We ran MS-B86bl on trigonal CrCs₂F₆Li in No. 164 and found that its formation enthalpy is -2.8 eV/atom.

When Hf3Ta2C3N2 in I4/mmm is calculated with HSE, the formation enthalpy is -1.2 eV/atom.

When tetragonal CoPt₃ in No. 123 is calculated with RPA@PBEsol (remark: doubtful: it includes the strain energy of another functional's geometry), the formation enthalpy is -0.1 eV/atom.

We ran RPA@r²SCAN on tetragonal HfZn in No. 129 (remark: doubtful: it includes the strain energy of another functional's geometry) and found that its formation enthalpy is -0.1 eV/atom.

We ran LDA on CCl3F3Sn in C2/m (remark: doubtful: it includes the strain energy of another functional's geometry) and found that its formation enthalpy is -1.4 eV/atom.

We ran r²SCAN on tetragonal Al₃PtRu₂ in No. 123 and found that its formation enthalpy is -0.9 eV/atom.

We ran SevenNet-l3i5 (machine-learned potential) on rhombohedral I₃InK in No. 148 and found that its formation enthalpy is -1.0 eV/atom.

When K2Al2O2TeS in Pmm2 is calculated with r²SCAN+rVV10 (remark: doubtful: it includes the strain energy of another functional's geometry), the formation enthalpy is -1.7 eV/atom.